Simulation summary

hydroxylated ($\bar{1}$11) face of monoclinic-phase HfO$_{2}$ bearing 2.3 terminal and 2.3 bridging OH groups per square nanometer, surface Hf atom (bonded to 6 O, and to N of the adsorbate; 1.6 Å below the adsorbate-free surface's top heavy atom) beside the adsorbed product of the step O-Ta(NMe2)4* + H2O → O-Ta(NMe2)3(OH)* + HNMe2 (earlier: Ta(NMe2)5 binds at O-H and loses NMe2 as HNMe2), surface concentration Γ = 0.76 nm⁻² by PBEsol ΔSCF on r2SCAN+rVV10 geometries (remark: its lab check passed, but had no case like this; its calibration, in a metal, may not carry over; the product may have lower forms; less sure for a transition metal in a compound) -> core-level Hf 4f7/2 binding energy (from the vacuum level of the adsorbate-free surface, calibrated to one measured line) 20.87 eV
TMS-silylated amorphous SiO$_{2}$ with 2.1 O-SiMe3 and 2.1 OH per nm², Hf atom (bonded to 4 Cl, and to 2 O of the surface) of intact adsorbed HfCl4, surface concentration Γ = 0.69 nm⁻² by HSE06 ΔSCF on r2SCAN+rVV10 geometries (remark: its lab check passed, but had no case like this; one small patch, and a learned potential made the glass; the surface is metastable, as it has a lower form; its calibration, in a metal, may not carry over; less sure for a transition metal in a compound) -> core-level Hf 4f7/2 binding energy (from the vacuum level of the adsorbate-free surface, calibrated to one measured line) 22.17 eV